DFT results

[DFT-r2SCAN] Ag₂CrO₂, slab model of the (10-10) surface, thickness ~10 Å, Na replacing the outermost Ag atoms: workfunction = 3.1 eV